## HfZrO4 [Pc], Ti on Hf's site next to interstitial H, polar orthorhombic phase, Hf and Zr in alternate (001) planes, charge 0, spin 1/2, about C1 symmetry
HSE06 results
total hydrogen spin population: 0.01 electrons
total hafnium spin population: 0.00 electrons
total oxygen spin population: 0.07 electrons
total titanium spin population: 0.90 electrons
total zirconium spin population: 0.01 electrons